When 2H-BaNiO3 (P63/mmc) is calculated with r2SCAN+U+rVV10, the density is 6.23 g/cm3 and the energy relative to competing phases is -72 meV atom⁻¹.
We ran DFT (r2SCAN) on hexagonal TcRu₃ (P6₃/mmc, #194) and found that its density is 12.21 g/cm3, its energy relative to competing phases is -20 meV atom⁻¹, its energy of cohesion is 6.36 eV/atom and its total DOS at the Fermi energy is 0.73 per eV per atom.